Task: estimate the DFT (r2SCAN) result for CaMnB₄ (Cmmm).
Answer: zz component of the Ca electric-field-gradient tensor in its principal axis system 0.86 ×10²¹ V/m², η_Q(Ca) 0.39, unsigned quadrupole coupling constant (QCC) of Ca 0.846 MHz, highest NQR transition frequency for Ca 0.179 MHz, zz component of the Mn electric-field-gradient tensor in its principal axis system 4.09 ×10²¹ V/m² and η_Q(Mn) 0.14

Q: What does DFT (r2SCAN) give for Hf7TiO16 (P-1)?
A: The second-order elastic constant C45 is 3.4 GPa, the second-order elastic constant C46 is -10.7 GPa and the second-order elastic constant C56 is 17.7 GPa.